DFT results

Calculations on an In atom (bonded to 6 O; 3.82 Å from the defect) at an O vacancy holding two H (charge +2; as one H on metal and a hydroxyl; the missing O was bonded to 2 In and 2 Zn; nearest metals Zn at 1.9 Å, In at 2.1 Å, Zn at 2.6 Å, In at 3.0 Å and In at 3.6 Å) in indium zinc oxide (amorphous, 1 In per 1 Zn) with r²SCAN (remark: such values missed their lab check, which had only other elements; a learned potential made the glass; the sign means little, as η is near 1) yield a quadrupole coupling constant C_Q of ¹¹⁵In of 147 MHz and a quadrupolar asymmetry of 0.91.
With LAK on r²SCAN geometries, we obtain for an In atom (bonded to 6 O at 2.10 to 2.37 Å) in indium zinc oxide (amorphous, 1 In per 3 Zn) (quenched sample no. 6, free of defects) (remark: such values missed their lab check, which had only other elements; a learned potential made the glass; the sign means little, as η is near 1) a quadrupole coupling constant C_Q of ¹¹⁵In of 237 MHz.
Calculations on an In atom (bonded to 5 O; 3.17 Å from the defect) at interstitial H (charge -1; as a hydroxyl; nearest metals In at 2.6 Å, In at 2.8 Å, In at 2.8 Å, In at 2.8 Å and In at 3.2 Å) in indium zinc oxide (amorphous, 2 In per 1 Zn) with HSE06 on r²SCAN geometries (remark: such values missed their lab check, which had only other elements; a learned potential made the glass; it may ionize in a larger cell; metals trap two of the electrons, and in HSE06 such forms are almost never as stable as charge +1; includes a lasting rearrangement of the glass) yield a quadrupole coupling constant C_Q of ¹¹⁵In of 179 MHz.
Calculations on an In atom (bonded to 6 O at 2.11 to 2.42 Å) in indium zinc oxide (amorphous, 5 In per 1 Zn) (quenched sample no. 4, free of defects) with LAK on r²SCAN geometries (remark: such values missed their lab check, which had only other elements; a learned potential made the glass) yield a quadrupole coupling constant C_Q of ¹¹⁵In of 173 MHz.
With LAK on r²SCAN geometries, we obtain for an In atom (bonded to 4 O; 3.88 Å from the defect) at interstitial H (charge +1; as a hydroxyl; nearest metals Ga at 2.5 Å, In at 2.6 Å, In at 2.9 Å, In at 3.0 Å and In at 3.1 Å) in indium gallium oxide (amorphous, 3 In per 1 Ga) (remark: such values missed their lab check, which had only other elements; a learned potential made the glass) a quadrupole coupling constant C_Q of ¹¹⁵In of -244 MHz.
With LAK on r²SCAN geometries, we obtain for an In atom (bonded to 5 O at 2.07 to 2.13 Å) in indium gallium oxide (amorphous, 2 In per 1 Ga) (quenched sample no. 8, free of defects) (remark: such values missed their lab check, which had only other elements; a learned potential made the glass; the sign means little, as η is near 1) a quadrupole coupling constant C_Q of ¹¹⁵In of 147 MHz.
Calculations on an In atom (bonded to 6 O; 3.76 Å from the defect) at interstitial H (charge +1; as a hydroxyl; nearest metals Ga at 2.5 Å, In at 2.7 Å, In at 2.7 Å, Ga at 2.8 Å and In at 3.1 Å) in amorphous In-Ga oxide (In:Ga = 1:1) with LAK on r²SCAN geometries (remark: such values missed their lab check, which had only other elements; a learned potential made the glass) yield a quadrupole coupling constant C_Q of ¹¹⁵In of 286 MHz.
With LAK on r²SCAN geometries, we obtain for an In atom (bonded to 6 O; 2.67 Å from the defect) at interstitial H (charge +1; as a hydroxyl; nearest metals In at 2.4 Å, Zn at 2.5 Å, In at 2.6 Å, In at 2.7 Å and In at 3.0 Å) in non-crystalline In–Ga–Zn oxide with [In]:[Ga]:[Zn] = 5:1:6 (remark: such values missed their lab check, which had only other elements; a learned potential made the glass) a quadrupole coupling constant C_Q of ¹¹⁵In of 236 MHz.
Calculations on an In atom (bonded to 6 O at 2.10 to 2.36 Å) in non-crystalline In–Ga–Zn oxide with [In]:[Ga]:[Zn] = 10:1:1 (quenched sample no. 6, free of defects) with LAK on r²SCAN geometries (remark: such values missed their lab check, which had only other elements; a learned potential made the glass) yield a quadrupole coupling constant C_Q of ¹¹⁵In of 168 MHz.
With LAK on r²SCAN geometries, we obtain for an In atom (bonded to 6 O; 3.44 Å from the defect) at an O vacancy holding two H (charge 0; as two H on metals; the missing O was bonded to 4 In; nearest metals In at 2.1 Å, In at 2.2 Å, In at 2.4 Å, In at 2.9 Å and In at 3.9 Å) in amorphous In2O3 (remark: such values missed their lab check, which had only other elements; a learned potential made the glass) a quadrupole coupling constant C_Q of ¹¹⁵In of 104 MHz.
With HSE06 on r²SCAN geometries, we obtain for an In atom (bonded to 4 O and 1 H; to 5 O without the defect; 2.33 Å from the defect) at an O vacancy holding one H (charge +1; as H on metal; the missing O was bonded to 2 In and 1 Zn; nearest metals Zn at 1.8 Å, In at 2.0 Å, In at 2.3 Å, In at 3.2 Å and Zn at 3.5 Å) in amorphous In-Zn oxide (In:Zn = 1:2) (remark: such values missed their lab check, which had only other elements; a learned potential made the glass) a quadrupole coupling constant C_Q of ¹¹⁵In of 172 MHz.
Calculations on an In atom (bonded to 5 O; 3.59 Å from the defect) at interstitial H (charge -1; as a hydroxyl; nearest metals In at 2.6 Å, Ga at 2.7 Å, In at 2.8 Å, Ga at 2.8 Å and In at 2.8 Å) in non-crystalline In–Ga–Zn oxide with [In]:[Ga]:[Zn] = 2:2:1 with LAK on r²SCAN geometries (remark: such values missed their lab check, which had only other elements; a learned potential made the glass; metals trap two of the electrons, and in HSE06 such forms are almost never as stable as charge +1; includes a lasting rearrangement of the glass) yield a quadrupole coupling constant C_Q of ¹¹⁵In of 287 MHz.